Calculated properties

Compound  Space group  Method  Stiffness matrix element C$_{11}$ [GPa]  Stiffness matrix element C$_{12}$ [GPa]  Stiffness matrix element C$_{13}$ [GPa]  Stiffness matrix element C$_{33}$ [GPa]  Stiffness matrix element C$_{44}$ [GPa]  Stiffness matrix element C$_{14}$ [GPa]
Ti4MoC4N  R-3m  r²SCAN  563  143  160  546  214  15.6